Compound & Space group & Case & Method & Remark & Surface energy σ [J m-2] \\
\hline
Ti2BO & I41/amd & (001) surface & DFT (r2SCAN) & - & 1.00 \\
Cu$_{2}$PdMoTe$_{4}$ (001) & P$\bar{4}$2m & - & DFT (r2SCAN) & - & 0.45 \\
ZnAl$_{2}$S$_{4}$ (310) & Fd$\bar{3}$m & - & DFT (r2SCAN) & - & 0.71 \\
IrPt$_{3}$Si$_{2}$ (11$\bar{2}$2) & P$\bar{6}$2m & - & DFT (r2SCAN) & - & 1.47 \\
CoNiSi$_{2}$ (11$\bar{2}$0) & R3 & spin-unpolarized & DFT (r2SCAN) & - & 1.53 \\
Hf$_{2}$ZrTa$_{2}$FeOs$_{6}$Ir$_{3}$Al$_{5}$ (322) & P1 & spin-unpolarized & DFT (r2SCAN) & may be polar & 2.80 \\
RbNi4Pb4Bi8 & P21 & (110) surface, no spin & DFT (r2SCAN) & - & 0.10 \\
SrNi$_{2}$V$_{2}$O$_{8}$ (0001) & R$\bar{3}$ & - & r2SCAN+U & - & 0.50 \\